Sc2ZrPdPt2 (No. 15), +2% equibiaxial strain in (001) by SevenNet-0 (machine-learned potential) → lowest optical phonon frequency at Γ (imaginary shown as negative) -46.20 1/cm
In3B2AsSb4 (No. 160) by DFT (PBEsol) (remark: without LO-TO splitting) → maximum zone-center phonon frequency (no LO-TO splitting) 565 1/cm
B1 CaO by B3LYP → calculated smallest direct gap 6.060 eV [lab value: smallest direct gap = 6.88 eV (NaCl type, single crystal, 2 K, direct gap at X point)]
BeCd3S2Se2 (No. 160), lattice fixed to that of BeZn3S2Se2 by DFT (PBEsol) (remark: without LO-TO splitting) → maximum zone-center phonon frequency (no LO-TO splitting) 680 1/cm
α-WSnO4, +0.75% equibiaxial strain in (100) by DD-RSH-CAM (remark: doubtful: the cell may not be fully relaxed) → calculated band gap 2.80 eV [lab value: unstrained WSnO4 (α, Pnna): band gap = 1.7 eV (approximate)]
TiTa3Si2 (No. 42), +1% equibiaxial strain in (001) by HSE06 hybrid DFT → near-Fermi-level density of states (DOS, window half-width ≈ 0.2 eV) 0.444 states/eV per atom, total energy per atom referenced to zero strain 4.317 meV/atom, average in-plane stress (tensile positive) 4.277 GPa
ScGaZnO4 (No. 160), lattice fixed to that of InGaZnO4 by r2SCAN+D3(BJ) → average ε_∞ 4.081, static refractive index n(0) averaged over directions 2.020, optical anisotropy Δn (n_e − n_o) -0.026
AlNbO4 (No. 65), uniaxially strained by +3% along [100] by DFT-LDA → total energy per atom referenced to zero strain 15.77 meV/atom, uniaxial stress (tension positive) 16.75 GPa